Calculated properties

At the ωB97X-D3(BJ) level, gaseous Se(CF3)Cl⁺ (doublet, cation of: chloro(trifluoromethyl)selenium) shows a Se-C internuclear distance of 2.059 Å, a Se-Cl internuclear distance of 2.051 Å and a θ(C–Se–Cl) of 98 degrees.
According to HSE06, V_O in zinc(II) oxide (net spin 0 μB at charge +2 and 1 μB at charge +1) (remark: one charge is never the lowest (negative U); such values missed their lab check) has a Franck–Condon relaxation energy in charge state +2 after a vertical transition from charge state +1 of 1.23 eV, a Huang–Rhys factor for lattice relaxation after the charge-state change +1 → +2, evaluated in charge state +2 of 74, an effective phonon frequency ħΩ for charge state +2 in the +2/+1 configuration coordinate diagram of 14 meV, an effective phonon frequency ħΩ for charge state +1 in the +2/+1 configuration coordinate diagram of 15 meV and a luminescence band width at 0 K for capture of a hole by the defect with charge +1 of 0.41 eV.
According to r2SCAN+rVV10, a single Ni adatom on two layers of pseudomorphic Ni on Cu(111) (remark: not checked against measurements; the added element's arrangement is assumed) has an E_a for hopping along the fast-diffusion direction of 0.087 eV.
According to HSE06, an O vacancy in a stack of monoclinic HfO2(010) sandwiched between Mo(110) electrodes (8.7 Å from the electrode's outer plane at interface 1, in the monoclinic HfO2, at a site bonded to 3 Hf, 9.4×10¹³ per cm²) (remark: one site in one model) has a defect charge state q at the Fermi level of the electrode of 0.00 e, a number of electrons the electrode gains from the defect, from Bader analysis of 0.00 and a closest Hf-Hf approach across the vacancy of 3.28 Å.
According to r2SCAN + defect scattering theory, Fe on Al's site in Al3Sc (Pm-3m) (remark: not checked against measurements; the functionals differ widely) has a residual resistivity per atomic percent in the dilute limit of 8.56 μΩ cm per at.%.
According to optB88-vdW//rev-vdW-DF2, an atom of chlorine bound to the silicon-terminated (110) face of Mo3Si already covered with 3.0 C6H6 units per square nanometer (2.03 nm² cell) (remark: the same calculation in rev-vdW-DF2 missed its lab check on clean surfaces; the clean surface's cell may differ in width) has a change in adsorption energy relative to the clean surface (positive = weaker binding) of -0.20 eV.
At the HSE06-D3(BJ)//r2SCAN+rVV10 level, the etch step *Zr + *OH + HF(g) + H2O(g) → *Zr-F + H2O(g) + H2O(g) (HF turning OH into H2O, with H2O as the proton's relay) on hydroxylated monoclinic ZrO2(-111), with 4.5 bridging OH per nm² (1.33 nm² cell) (remark: not checked against measurements) shows a total binding energy of the two co-adsorbed molecules before reaction (negative if bound) of -2.07 eV, a reaction energy from the separated reactants to the separated products of -0.53 eV, a reaction energy from the separated reactants to the adsorbed products, before desorption of -2.32 eV and a total desorption energy of both gaseous products of 1.79 eV.
At the binary-encounter-Bethe (BEB) theory on Hartree-Fock orbitals with an ωB97M-V threshold level, gaseous SiOF (name: fluorooxosilicon) (remark: not checked against measurements) shows an electron-impact total ionization cross section (TICS) at 12 eV of 0.0547 Å², an electron-impact total ionization cross section (TICS) at 15 eV of 0.396 Å², an electron-impact total ionization cross section (TICS) at 20 eV of 1.25 Å², an electron-impact total ionization cross section (TICS) at 30 eV of 2.79 Å², an electron-impact total ionization cross section (TICS) at 50 eV of 4.27 Å² and an electron-impact total ionization cross section (TICS) at 70 eV of 4.78 Å².
At the r2SCAN+rVV10//rev-vdW-DF2 level, CH2CHCH2_ads on cobalt (0001) (remark: the same calculation in rev-vdW-DF2 missed its lab check) shows an E_f (vs. CH4(g), H2(g)) of 1.91 eV.
According to DD-PBE0 on HSE06 geometries, the (V_Si–Li_i) defect complex in α-quartz silicon dioxide (charge -2, spin 1/2, about C1 symmetry) (remark: HSE06, which gave the structure, may spread the hole too far) has a total spin population on the Li atoms of -0.01 electrons, a total spin population on the O atoms of 1.00 electrons and a total spin population on the Si atoms of 0.01 electrons.
According to DD-RSH-CAM, Cl_i in indium(III) antimonide (remark: a lower state may be missing; this method missed its lab check) has a highest thermodynamically stable charge state of 1 e and a lower limit of the stable charge states of 0.00 e.
At the r2SCAN-D4//ωB97X-D3(BJ) level, the gas-phase dissociative electron attachment e⁻ + BMe(NMe2)2 → B(NMe2)2 + CH3⁻ (remark: not checked against measurements) shows an E_th (thermochemical, 0 K) of 4.04 eV.
At the LDA level, polar orthorhombic Hf0.25Zr0.75O2 with Ge substituting for 6.25% of the cations (stress-free, one quasi-random Zr23Hf7Ge2O64 cell, uniform polarization reversal with the polar and spacer layers swapping roles) (remark: not checked against measurements) shows an E_reversed − E_initial (dopants fixed in place) of 0.6 meV per formula unit and a c-axis spontaneous polarization, half the polarization change on switching of 47.8 μC cm⁻².
At the HSE06-D3(BJ)//r2SCAN+rVV10 level, the etch step (*NH)2(*O)Si(OH) + HCl(g) → (*NH)(*O)SiCl(OH) + *NH2 (HCl breaking the Si-N back bond) on amorphous Si2N2O surface with 1.7 NH2/nm², 3.4 OH/nm² and 3.4 NH/nm² (at the Si that starts bonded to O at 1.62, O at 1.66, N at 1.70 and N at 1.73 Å, whose 1.73 Å bond breaks, 1.18 nm² cell) (remark: not checked against measurements; its edge-sharing tetrahedra may be unusually reactive; one patch of a glass that a learned potential made; one site of one small amorphous model; the surface is metastable, as it has a lower form) shows a ΔE (separated reactants → product) of -0.58 eV.
According to r2SCAN+rVV10//rev-vdW-DF2, CNH2* dissociation into NH2* and C* on Ru(10-15) (remark: the same calculation in rev-vdW-DF2 missed its lab check) has an activation energy (E_a) relative to the adsorbed reactant state of 1.02 eV.
According to LAK + Boltzmann transport with a constant relaxation time, Ni1 P2 W1 (P6_3/mmc) (r2SCAN structure) (remark: the same calculation in r2SCAN missed its lab check on Hall coefficients for a constant mean free path) has an ordinary Hall coefficient for B ∥ a and ω_cτ ≪ 1 at 295 K (R_H < 0 for electrons) of 2.81 ×10⁻¹⁰ m³/C, a weak-field ordinary Hall constant at 295 K for a c-axis field (positive if hole-like) of -10.6 ×10⁻¹⁰ m³/C and a low-field ordinary Hall constant at 295 K, averaged over field directions (positive if hole-like) of -1.66 ×10⁻¹⁰ m³/C.
According to r2SCAN+rVV10 on rescaled rev-vdW-DF2 geometries, Al-terminated Al3Ti(110) with one Ti atom 1.3 Å below the surface replaced by Ta (remark: the same calculation in rev-vdW-DF2 missed its lab check on pure metals) has a substitutional formation energy E_form (Ta supplied by solid tantalum, Ti removed to solid titanium) of 0.16 eV and an energy change on moving the impurity to this site from an equivalent site 4.0 Å below the surface of -0.05 eV.
According to RPBE, V_Mo in pentamolybdenum trisilicide (I4/mcm) (remark: the same calculation in r2SCAN missed its lab check on diffusion in compounds) has a migration energy E_m (∥ c) of 1.95 eV and a Q∥c (formation plus migration), stoichiometric crystal at 300 °C of 2.95 eV.
At the scalar-relativistic r2SCAN level, an isolated pair of neutral Ne and Sb atoms (lowest electronic state found, spin-unrestricted) shows a ⟨S²⟩ at 1.8 Å of 0.76, a ⟨S²⟩ at 2 Å of 3.75, a ⟨S²⟩ at 2.2 Å of 3.75, a ⟨S²⟩ at 2.4 Å of 3.75, a ⟨S²⟩ at 2.6 Å of 3.75 and a ⟨S²⟩ at 2.8 Å of 3.75.
According to r2SCAN + SOC + Boltzmann transport with a constant mean free path, CsCl-type CaHg (Pm-3m) (r2SCAN structure) (remark: the same calculation in r2SCAN missed its lab check; the mean Hall coefficient's sign depends on the scattering that is assumed) has an ordinary R_H (295 K, B → 0) of 0.109 ×10⁻¹⁰ m³/C.
At the r²SCAN level, an O atom (bonded to 1 In and 3 Ga; 3.65 Å from the defect) at an O vacancy holding one H (charge +1; as H on metal; the missing O was bonded to 3 In and 1 Zn; nearest metals In at 2.1 Å, In at 2.1 Å, In at 2.5 Å, Zn at 2.7 Å and Ga at 3.1 Å) in amorphous InGaZnO4 (cooled at 3 K/ps) (remark: not checked against measurements; a learned potential made the glass; without the cell's charged background, about 0.2 eV higher per unit of positive charge; with the core hole its sign may differ) shows an initial-state O 1s binding energy relative to the average for oxygen in the defect-free film of -0.20 eV and an initial-state ΔBE(O 1s) vs. the same atom without the defect of 0.04 eV.
At the HSE06 level, Re_Si in 4H-carborundum (P6_3mc) (on the hexagonal site of Si, net spin 1 μB at charge 0 and 0 μB at charge -1) (remark: such values missed their lab check) shows a luminescence band width at 0 K for capture of a hole by the defect with charge -1 of 0.31 eV.
According to PBEsol on rescaled r2SCAN geometries, a freestanding 1.37 nm (100) film of zirconium mononitride (Fm-3m) (6 atomic layers) (remark: not checked against measurements) has an excess energy with respect to bulk at 0 K of 0.170 eV/atom and an excess energy per unit nominal surface area at 0 K of 1.58 J/m².
At the LAK on r2SCAN geometries level, an O atom (bonded to 3 In and 1 Ga at 1.89 to 2.33 Å) in amorphous In-Ga oxide (In:Ga = 3:1) (defect-free, quenched sample 3) (remark: such values missed their lab check; a learned potential made the glass) shows an oxygen-17 quadrupolar coupling C_Q of 1.98 MHz.
At the B2GP-PLYP-D3(BJ)//ωB97X-D3(BJ) level, the gas-phase dissociative electron attachment e⁻ + ZnMe(dmp) → Zn(dmp)⁻ (rearranged) + CH3 (dmp: 3-dimethylaminopropyl) (remark: not checked against measurements) shows an E_th (thermochemical, 0 K) of 2.65 eV.
At the PBEsol on HSE06 geometries level, an O vacancy (charge +2; 1.7 Å into the amorphous ZrO2 from the interface; nearest its centre are O at 1.4 Å, Al at 1.6 Å and O at 1.7 Å) in a stack of a-ZrO2 on a-Al2O3 (remark: atoms' shifts narrowly missed their lab check; one small model of the interface; includes a wider rearrangement of the stack) shows an initial-state contribution to the defect-induced O 1s binding-energy shift of an atom 3.5 Å from the defect's center of 0.28 eV, an initial-state contribution to the defect-induced Zr 3d binding-energy shift of an atom 3.6 Å from the defect's center of 0.99 eV, a defect-induced chemical shift of the oxygen 1s binding energy (initial state, one atom, lower-valued of 2 environments at 3.6 Å from the defect centre) of 0.38 eV, an initial-state contribution to the defect-induced O 1s binding-energy shift ΔE_B of an individual atom 3.6 Å from the defect center (algebraically higher of 2 distinct shifts at that distance) of 0.47 eV and an initial-state contribution to the defect-induced Al 2p binding-energy shift of an atom 3.7 Å from the defect's center of 0.28 eV.
At the r2SCAN+rVV10 level, one H2 molecule on free-standing monolayer h-BN with a six-atom hole (one ring) whose 6 rim atoms each carry one H (in its physisorption well) shows a vertical distance from the center of mass (COM) to the sheet's midplane of 2.40 Å, an in-plane distance from the molecule's centre of mass to the defect centre of 0.72 Å, an acute angle between the molecule's axis and the sheet's normal of 72 degrees, a molecular Bader charge of 0.00 e, a shortest distance from the molecule's H to the sheet's H of 2.62 Å and a minimum molecule–sheet distance d(H_mol–N_sheet) of 3.12 Å.
According to r2SCAN with half a core hole, an O atom (neighbours Zn at 1.92 Å (which has 4 O), In at 2.13 Å (5 O), Ga at 2.16 Å (4 O), In at 2.21 Å (6 O); 2.45 Å from the defect) at an O vacancy (charge 0; the missing O was bonded to 2 Ga and 1 Zn; nearest metals Ga at 1.6 Å, Ga at 1.6 Å, Zn at 2.4 Å, Zn at 3.2 Å and Zn at 3.6 Å) in amorphous InGaZnO_x (In/Ga/Zn molar ratio 1/1/2) (remark: such values missed their lab check; a learned potential made the glass) has an O K-edge XAS onset shift vs. the same atom in the defect-free structure of 0.05 eV and a centre-of-gravity shift of the O K-edge absorption spectrum with respect to the same atom in the defect-free cell of -0.27 eV.
At the TASK on r2SCAN+rVV10 geometries level, a wurtzite Al0.67Sc0.33N(0001) capacitor with short-circuited Pt(111) electrodes (8 cation planes thick, ordered alloy with zigzag chains of the rarer cation, fcc Pt strained to fit the film, abrupt single-domain model, with Al in place of all the outermost cations at its top interface, polarized away from the top interface) (remark: not checked against measurements) shows an electric field in the film perpendicular to the interfaces (positive in the polarisation direction) of 1.3 MV/cm.
According to RPBE//rev-vdW-DF2, Al(CH2CHCH2)(CH3)2(a) → Al(CH2CHCH2)(CH3)(a) + CH3(a), CoAl(110), Al/Co termination (remark: this method puts whole depositions too far uphill; a bond is so stretched that an adsorbate may be little more than its pieces) has a reaction energy with each species adsorbed separately of -0.33 eV.
At the B2GP-PLYP-D3(BJ)//ωB97X-D3(BJ) level, gaseous BFCl (name: chlorofluoroboron) shows an adiabatic ionisation energy of 7.84 eV.
According to r²SCAN, Mg on Ga's site at the intrinsic stacking fault on (111) in GaN (F-43m) (charge -1) (remark: not checked against measurements) has a dopant segregation energy at the site closest to the fault plane, taken from the side of the polar fault with the lower dopant energy, negative values meaning segregation is favored of 0.045 eV and a dopant segregation energy at the most favorable site near the fault, taken from the side of the polar fault with the lower dopant energy, negative values meaning segregation is favored of -0.008 eV.